Calculated properties

Th2PaAuAs2 (space group P-3m1), (01-11) slab by r2SCAN+rVV10 → work function 3.32 eV
NiTi3N4 (space group P2_1/m), (001) slab by r2SCAN → work function 4.23 eV
Co2Be (space group I4/mcm), (332) slab by PBEsol → work function 4.71 eV
Ba2SrCu3O7 (space group Pmmm), (013) surface by r2SCAN → work function 5.35 eV
Li6Nb4Mn5H30 (space group C2/m), (50-1) surface by r2SCAN → work function 3.80 eV
TiNb3Be2B6 (space group P6/mmm), (20-21) slab by r2SCAN → work function 4.55 eV
Hf6MnBi2 (space group P-62m), (10-10) surface by r2SCAN → work function 3.81 eV
Fe3Co4 (space group I4/mmm), (112) slab by r2SCAN → work function 4.46 eV
Y2ZrBi2Se (space group P6_3/mmc), (11-22) slab by r2SCAN → work function 3.62 eV
PdAg2S (space group Cmcm), (010) slab by r2SCAN+rVV10 → work function 4.63 eV
L10 NiPt (space group P4/mmm), (100) surface by r2SCAN → work function 4.74 eV
Mn3PdF8 (space group Cmmm), (100) slab by r2SCAN+U → work function 6.07 eV